Computed values

According to HSE06 on r2SCAN geometries, an H atom (neighbours Ga at 1.57 Å (which has 3 O); nearest O at 2.73 and 2.74 Å) at interstitial H (charge -1; as H on metal; nearest metals Ga at 1.6 Å, Ga at 2.7 Å, Zn at 2.8 Å, Zn at 3.0 Å and Ga at 3.0 Å) in amorphous Ga-Zn-O with Ga:Zn = 2:1 (remark: such values missed their lab check, which had only other elements; a learned potential made the glass; usually not the lowest form at this charge; includes a lasting rearrangement of the glass) has a quadrupole coupling C_Q of ²H of 0.071 MHz and a field-gradient asymmetry η of 0.07. At the HSE06 on r2SCAN geometries level, an H atom (neighbours Ga at 1.57 Å (which has 3 O), Zn at 2.08 Å (4 O); nearest O at 2.53 and 2.82 Å) at an O vacancy holding one H (charge +1; as H on metal; the missing O was bonded to 2 Ga and 1 Zn; nearest metals Ga at 1.8 Å, Zn at 2.0 Å, Ga at 2.8 Å, Zn at 3.3 Å and Ga at 3.5 Å) in amorphous In-Ga-Zn oxide (In:Ga:Zn = 1:3:2) (remark: such values missed their lab check, which had only other elements; a learned potential made the glass; includes a lasting rearrangement of the glass) shows a quadrupole coupling C_Q of ²H of 0.081 MHz and a field-gradient asymmetry η of 0.15.